CH2C(C)O(ads) → CHC(C)O(ads) + H(ads) on the Mo(321) surface
functional: rev-vdW-DF2
remark: not checked against measurements
ΔE_r (each adsorbed species calculated separately): -0.47 eV

bare Ru(0001) surface, reaction Mo(NMe2)4 → C8H23MoN4* + H* (by C-H scission; Mo(NMe2)4 = tetrakis(dimethylamido)molybdenum), 1.01 nm² cell
functional: RPBE//r2SCAN+rVV10
remark: not checked against measurements
reaction energy to the adsorbed products, relative to the separated reactants: -0.43 eV